First-principles data

| formula | system | functional | remark | E_seg at the most stable segregation site, relative to a substitutional site in bulk NiSi2 (negative if bound) [eV] |
|---|---|---|---|---|
| Co_Si substitutional defect at the Σ11 (113) symmetric [1-10]-tilt grain boundary in fluorite NiSi2 | solute coverage of one atom per 0.72 nm² | PBEsol | not checked against measurements | -0.16 |